DFT results

A vacancy–Ge defect pair (Va_O–Ge_Zr) in m-zirconium dioxide (charge -1, spin 1/2, on the O site with 3 Zr at a mean 2.09 Å, about C1 symmetry, nucleus: O with 3 Zr at 2.07 to 2.13 Å, 2.69 Å from the atom with the most spin) was studied in r²SCAN on HSE06 geometries (remark: in a test radical the isotropic part was over 25% off the all-electron value), where its isotropic ¹⁷O hyperfine coupling a equals -28.0 MHz and its axial ¹⁷O hyperfine coupling b (A∥ = a + 2b) equals -3.63 MHz. Br at the O position in monoclinic hafnia (No. 14) (charge 0, spin 1/2, on the O site with 3 Hf at a mean 2.08 Å, about C1 symmetry, nucleus: O with 4 Hf at 2.12 to 2.21 Å, 2.12 Å from the atom with the most spin) was studied in HSE06, where its isotropic ¹⁷O hyperfine coupling a equals 0.19 MHz, its axial ¹⁷O hyperfine coupling b (A∥ = a + 2b) equals -3.04 MHz, its quadrupole coupling eQVzz/h of ¹⁷O equals -1.06 MHz, its field-gradient asymmetry η equals 0.80, its net spin on the atom (in its Voronoi cell) equals 0.042 electrons and its net p spin on the atom (in its PAW sphere) equals 0.004 electrons.